In3SbTe2 (P-3m1) by DFT (r2SCAN) -> electronic DOS in a window of about ±0.4 eV centered on the Fermi energy 0.311 states/eV per atom
Ti6NbMoC4 (R3m), Pb dopant on a Ti site (Pb_Ti) (site 1 of 2), 1 in every 12 substituted by DFT (r2SCAN) -> lattice parameter a 6.162 Å, c 14.92 Å, doped-site bond distance d_avg, averaged over the 3 nearest neighbours 2.671 Å, ΔV_atom/V_atom 3.175 %
infinite-layer CaCuO2, Nb dopant on a Cu site (Nb_Cu), 1 in every 8 substituted by r²SCAN+SOC -> energy of substitution -3.18 eV
FeCo6Ga5 (Cmmm) by DFT-PBEsol (remark: without LO-TO splitting) -> highest Γ-point phonon frequency 284 cm^-1
Ba5LaO6 (C2/m), neutral vacant Ba site (Va_Ba) (site 1 of 3), 36 atoms per supercell by DFT (r2SCAN) -> electronic DOS in a window of about ±0.4 eV centered on the Fermi energy 0.125 states/eV per atom
Mg4PdAg2 (R-3m), neutral vacant Mg site (Va_Mg) (7-fold site), vs. pure elements, 28 atoms/cell by DFT-PBEsol -> defect formation energy 1.81 eV
ordered PtNiGe1.25Si0.75 (Cm), neutral Pt-on-Ge antisite (Pt_Ge) (site 1 of 4), 32 atoms per supercell by DFT (LDA) -> electronic DOS in a window of about ±0.4 eV centered on the Fermi energy 0.354 states/eV per atom
Y8Si3Te3Se (R-3m), neutral vacant Te site (Va_Te), 30 atoms per supercell by DFT-PBEsol -> electronic DOS in a window of about ±0.4 eV centered on the Fermi energy 0.514 states/eV per atom
CaAu3Sn3 (P21/m), (010) surface, 4.7 Å film by DFT (LDA) (remark: doubtful: it includes the strain energy of another functional's geometry) -> surface energy 0.87 J/m²
Mn4NiPd5Cu2 (I4/mmm) by MACE-MPA-0 (machine-learned potential) -> Debye characteristic temperature from elastic data 272.7 K
LaNi2O4 (C2/c), Y dopant on a La site (Y_La), 1 in every 4 substituted by DFT-PBEsol (remark: doubtful: it relaxed to a cell whose proportions differ from the given one's by over 8%) -> energy of substitution -0.42 eV
AlB2-type ThSi2(10-11) slab, 10.7 Å thick layer by DFT (r2SCAN) (remark: doubtful) -> electronic DOS in a window of about ±0.2 eV centered on the Fermi energy 0.617 states/eV per atom